Calculated properties

Task: estimate the optB86b-vdW result for half-Heusler ZrCoSb (F-43m).
Answer: energy of formation -0.77 eV per atom